Simulation summary

Calculations on magnesium sulphide (space group Pmmn) with HISS yield a calculated Eg of 4.98 eV.